Computed values

crystal & symmetry & system & functional & calculated band gap [eV] \\
\hline
trigonal Hf2S2SeTe & #156 & (0001) in-plane biaxial strain of +2.4%, no out-of-plane cell relaxation & PBE+D3(BJ) & 0.00 \\